Simulation summary

In8AsPSb6 (No. 44) by r2SCAN => formation energy referenced to the Amm2 phases of In4AsSb3 and In4PSb3 0.173 meV per atom
cubic SrF2, (110) surface, 14.3 Å thick film by PBEsol => γ_surf 0.6 J/m^2 [experimental value: SrF2 (fluorite, Fm-3m): surface energy = 0.42 J/m² (controlled cleavage)]